| Crystal | Symmetry | Case | Method | Remark | Result |
|---|---|---|---|---|---|
| GeSi2 | Imm2 | -0.8% biaxial strain in the (001) plane | Tersoff (force field) | - | energy relative to the unstrained cell 1.249 meV/atom; mean in-plane stress, positive in tension -1.209 GPa |
| zinc-blende tin carbide | #216 | - | rSCAN | - | formation energy 0.7 eV per atom |
| Al2Ga2N3Sb | #6 | -2.25% biaxial strain in (001), no Poisson relaxation | DFT-LDA | - | density of states within about 0.2 eV of the Fermi level 0.094 states/eV per atom; energy relative to the unstrained cell 14.30 meV/atom; mean in-plane stress, positive in tension -7.434 GPa |
| Li2VNbO6 | Amm2 | - | DFT (PBE) | - | density 3.134 g/cm³; mean distance to the nearest neighbour 1.832 Å; lattice constant a 5.482 Å; lattice constant b 6.480 Å; lattice constant c 7.569 Å; mean distance from the V site to its 5 nearest neighbours 1.833 Å |
| VMoSeTe3 | P-3m1 | - | RPBE | - | magnetic moment 0.2 μB per atom |
| PbGeSiO6 | P2 | on the lattice of SnGeSiO6 | r²SCAN0 | - | theoretical smallest direct gap 4.132 eV |
| Ag3Ni | #123 | uniaxial [110] strain of -1.5% | LAK | doubtful | density of states within about 0.2 eV of the Fermi level 0.492 states/eV per atom |
| CsCuBr3 | C2221 | -0.5% biaxial strain in the (010) plane | DFT (PBEsol) | - | energy relative to the unstrained cell 0.201 meV/atom; mean in-plane stress, positive in tension -0.166 GPa |
| Ag2SeP | #166 | at 2.5 GPa | DFT (PBEsol) | - | change in volume -2.335 % |
| molybdenum disulphide | - | two-dimensional (2D) nanosheet, +2.4% in-plane biaxial strain | DFT-LDA | - | electron affinity 4.6 eV |
| Al4B4N7As | #6 | - | TPSS | doubtful: it includes the strain energy of another functional's geometry | formation energy -0.7 eV per atom |
| Heusler InAu2Lu | - | +1.5% (001) biaxial strain | DFT (PBEsol) | - | density of states within about 0.2 eV of the Fermi level 0.403 states/eV per atom; mean Fermi velocity 8.869 10⁵ m/s |